Calculated properties

When ordered ZnSe$_{0.5}$Te$_{0.5}$ (R3m, #160) is calculated with Stillinger-Weber (force field), the total-energy difference E − E_P3m1 is 0.00 meV per atom.
We ran PBEsol on ordered ZnS$_{0.5}$Se$_{0.5}$ (P$\bar{4}$m2, #115) and found that its total-energy difference E − E_P3m1 is -5.78 meV per atom.
When CuAu-I ordered In$_{0.5}$Ga$_{0.5}$As (P$\bar{4}$m2, #115) is calculated with LDA (remark: doubtful: it includes the strain energy of another functional's geometry), the total-energy difference E − E_P3m1 is -18.88 meV per atom.
We ran vdW-DF3-opt1 on AgGaS$_2$ (silver gallium sulfide) (R3m, #160) and found that its total-energy difference E − E_P3m1 is 38.43 meV per atom.
When ordered MgS$_{0.5}$Te$_{0.5}$ (I$\bar{4}$2d, #122) is calculated with PBEsol, the total-energy difference E − E_P3m1 is -31.62 meV per atom.
When ordered MgSe$_{0.5}$Te$_{0.5}$ (R3m, #160) is calculated with LAK, the total-energy difference E − E_P3m1 is 1.50 meV per atom.